Crystal & Symmetry & Case & Functional & Remark & Result & measured \\
\hline
CdZn₂STe₂ & C222, No. 21 & neutral Zn vacancy (VZn), pure-element reservoirs, 24-atom supercell & MACE-MPA-0+D3(BJ) (machine-learned potential) & - & energy of formation 1.5 eV & - \\
Sn₃SeTe₂ & P3̄m1, No. 164 & Cl-on-Se substitution (ClSe), sublattice concentration 1/4 & DFT (LDA) & doubtful & net spin magnetization integrated over the cell 0.000 μB; largest local spin magnetic moment μ_spin 0.000 μB & - \\
PrAlH₆(112̄0) & R3̄m, No. 166 & 6.3 Å thick & DFT-PBEsol & - & electron affinity χ 4.1 eV & - \\
CsAgBr₂(001) & P4/nmm, No. 129 & 10.1 Å thick & PBEsol+D3(BJ) & - & valence band maximum below the vacuum level 5.0 eV & - \\
Zr6IrSn2 & P-62m & Sb substituting for Sn, 1 in 6 & DFT-PBEsol & - & average DOS within approximately ±0.4 eV of the Fermi level 0.968 states/eV per atom & - \\
Sc₂AlSi₂ & Immm, No. 71 & neutral Si vacancy (VSi), simulation box of 40 atoms & optB88-vdW & - & average DOS within approximately ±0.4 eV of the Fermi level 0.494 states/eV per atom & - \\
GaSiO₃(112̄0) & P3̄1m, No. 162 & 7.0 Å thick & DFT-HSE06 & - & average nearest-neighbor distance ⟨d_NN⟩ 1.744 Å; slab thickness between the outermost nuclei 6.399 Å; smallest interatomic separation 1.629 Å & - \\
RhCu₈ & I4/mmm, No. 139 & - & DFT-HSE06 & - & atomic volume 12 Å³ per atom & - \\
Mg₁₀NiRh₁₁P₂ & Cm, No. 8 & - & DFT-r2SCAN & - & unit cell dimension a 7.509 Å; b-axis length 12.79 Å; lattice constant c 7.511 Å & - \\
Sb₆STe₈ & Cm, No. 8 & neutral Te vacancy (VTe) (site 5 of 5), simulation box of 30 atoms & HSE06+D3(BJ) & - & calculated largest energy gap near the Fermi level 0.779 eV; calculated HOMO-LUMO gap 0.779 eV & - \\
NiAg₇ & Fm3̄m, No. 225 & Cu-on-Ag substitution (CuAg) (next to 12 Ag), sublattice concentration 1/28 & DFT-PBEsol & doubtful & average DOS within approximately ±0.4 eV of the Fermi level 0.373 states/eV per atom & - \\
La₅SnGe₂ & Fmmm, No. 69 & neutral La vacancy (VLa) (8-fold site), pure-element reservoirs, 32-atom supercell & DFT-HSE06 & doubtful: it includes the strain energy of another functional's geometry & energy of formation 1.8 eV & - \\
scheelite-type zirconium(IV) silicate & - & K-on-Zr substitution (KZr), sublattice concentration 1/4 & DFT-HSE06 & - & calculated largest energy gap near the Fermi level 3.570 eV; calculated HOMO-LUMO gap 0.136 eV; net spin magnetization integrated over the cell 3 μB; largest local spin magnetic moment μ_spin 0.438 μB & undoped ZrSiO4 (amorphous): band gap 6.0 eV \\
TlInF₃ & I4/mmm, No. 139 & - & DFT-PBEsol & - & calculated band gap 2.4 eV & - \\
NaSO₄(001) & P1̄, No. 2 & 11.5 Å thick & SOGGA & - & electron affinity χ 2.7 eV & - \\
In₂Ga₂Al₃N₇ & R3m, No. 160 & Si-on-Al substitution (SiAl) (site 2 of 3), 16.7% Si doping & TM & - & calculated HOMO-LUMO gap 0.000 eV & - \\